1. AgTe (space group No. 62): PBE electron band mass 0.20 mₑ
2. HfSnO4 (space group No. 65): PBE electron band mass 0.33 mₑ
3. SnSiO4 (space group P21): r²SCAN electron band mass 0.58 mₑ
4. B5AsSb4 (space group R3m): PBEsol electron band mass 0.31 mₑ